First-principles data

Formula	Space group	Theory	K_0 [GPa]
monoclinic Co₂PdNi₃	P2/m, #10	EAM (force field)	169
tetragonal AlCrRh₄Ga₂	P4/mmm, #123	DFT-PBEsol	216